DFT results

According to r²SCAN+U, alpha-MnTe2O5 has a number of 2p electrons per oxygen atom in filled states of 5.0 and an O 2p-band center vs. VBM (occupied states) of -3.94 eV.